clean α-Al₂O₃(0001), Cl atom (bonded to Al of the surface) of reacted Cl2 (split into Cl (on O) and Cl (on Al)), coverage = 0.73/nm2 by HSE06 ΔSCF on r2SCAN+rVV10 geometries (remark: not checked against measurements; other products may be lower) => Cl 2p3/2 core-level shift (CLS) from Cl bonded to Cl in the free Cl₂ molecule -5.13 eV